Computed values

| compound | space group | functional | remark | result |
|---|---|---|---|---|
| LiAgGeO3 | P2_12_12_1, orthorhombic | optPBE-vdW | - | hole mass (harmonic mean over directions) 2.757 m_e |
| CdZnSi2P4 | I-4, tetragonal | AM05 | - | hole mass (harmonic mean over directions) 0.339 m_e |
| GaAsSiTe | P3m1 | r²SCAN+D3(BJ) | - | hole mass (harmonic mean over directions) 0.213 m_e |
| Pb3SnO6 | R-3, rhombohedral | LDA | - | hole mass (harmonic mean over directions) 1.265 m_e; shear modulus (Hill average) 56.55 GPa; Young's modulus (Hill average) 145.0 GPa; elastic constant C11 204.6 GPa; elastic constant C12 100.1 GPa |
| Fr2RbBiF6 | Fm-3m, cubic | N12 | - | hole mass (harmonic mean over directions) 1.842 m_e |
| AuBS2 | P2_1, monoclinic | PBEsol | - | hole mass (harmonic mean over directions) 0.681 m_e; shear modulus (Hill average) 36.26 GPa; Young's modulus (Hill average) 91.91 GPa; Poisson's ratio (Hill average) 0.268; longitudinal speed of sound in a polycrystal 4.198 km/s |
| CuGa2AsSeS | C222_1, orthorhombic | r²SCAN+D3(BJ) | - | hole mass (harmonic mean over directions) 0.213 m_e; energy of mixing from CuGa2AsSe2 and CuGa2AsS2 in the I-4m2 structure -0.781 meV/atom |
| K2MgBr2I2 | I4/mmm | r2SCAN | doubtful | hole mass (harmonic mean over directions) 1.405 m_e |
| Mg4SSe2Te | P-4m2, tetragonal | EV93 | doubtful | hole mass (harmonic mean over directions) 0.749 m_e |
| AgGaSiSe4 | I-4, tetragonal | WC | - | hole mass (harmonic mean over directions) 1.038 m_e |
| K2Na2Cd4BiAs3 | I4mm, tetragonal | LAK | doubtful | hole mass (harmonic mean over directions) 0.127 m_e |
| TiSi3C4 | P-4m2 | MS2 | - | hole mass (harmonic mean over directions) 0.683 m_e |
| Ca2Na2SeTeF2 | P4mm | vdW-DF | - | hole mass (harmonic mean over directions) 0.721 m_e |
| RbMgTlF4 | I4mm, tetragonal | rSCAN | - | hole mass (harmonic mean over directions) 1.167 m_e |
| Sr2CaSSe2 | C2/c | rev-vdW-DF2 | - | hole mass (harmonic mean over directions) 0.483 m_e |
| MgTl2S4 | R-3m | r²SCAN+D3(BJ) | doubtful | hole mass (harmonic mean over directions) 2.369 m_e |
| CsAu3Te2 | P-3m1, trigonal | rMS-RPBEl | - | hole mass (harmonic mean over directions) 1.397 m_e |
| Sc3GaAl2N6 | P-3m1, trigonal | TASK | - | hole mass (harmonic mean over directions) 0.682 m_e |
| Ca3Sc4O9 | R-3, rhombohedral | EV93 | - | hole mass (harmonic mean over directions) 1.227 m_e |
| Tl2ZnSiTe4 | I-42m, tetragonal | PBEsol | doubtful: the gap is so narrow that the bands may be inverted | hole mass (harmonic mean over directions) 0.393 m_e |
| PbTiF6 | Fm-3m, cubic | MVS | - | hole mass (harmonic mean over directions) 0.724 m_e |
| TiZr2S3Se3 | P3m1 | SCAN | - | hole mass (harmonic mean over directions) 0.226 m_e |
| Y4N2BrCl5 | Cm, monoclinic | r2SCAN | - | hole mass (harmonic mean over directions) 2.610 m_e; highest zone-centre vibration of the computed cell 603.5 cm⁻¹; energy of mixing from Y2NCl3 and Y2NBr3 in the C2/m structure -2.467 meV/atom |
| Ag2CaPbBr6 | R3 | LDA | doubtful | hole mass (harmonic mean over directions) 1.189 m_e |
| Sn2TiS3Se3 | P3m1, trigonal | r²SCAN+D3(BJ) | - | hole mass (harmonic mean over directions) 0.220 m_e |
| BiSbOS2 | Ima2, orthorhombic | PBEsol | - | hole mass (harmonic mean over directions) 0.488 m_e |
| Cu3TaSe3Te | R3m, rhombohedral | TM | - | hole mass (harmonic mean over directions) 0.506 m_e |
| chalcopyrite-type LiPN2 | - | GLLB-SC | - | hole mass (harmonic mean over directions) 1.340 m_e |
| MgIn2Se2S2 | P1 | r2SCAN | - | hole mass (harmonic mean over directions) 0.514 m_e; highest zone-centre vibration of the computed cell 340.1 cm⁻¹; energy of mixing from MgIn2Se4 and MgIn2S4 in the I-4 structure 2.293 meV/atom |
| C3BrN | P2_1/m, monoclinic | r²SCAN+D3(BJ) | - | hole mass (harmonic mean over directions) 1.448 m_e |
| SrCaIn4O8 | F-43m, cubic | PBEsol | doubtful | hole mass (harmonic mean over directions) 2.058 m_e |
| GeInF5 | C2/c, monoclinic | r2SCAN | doubtful | hole mass (harmonic mean over directions) 2.900 m_e |